First-principles data

| formula | symmetry | functional | formation energy from the elements [eV/atom] |
|---|---|---|---|
| RbVCoH6 | C2/m | r²SCAN | -0.2 |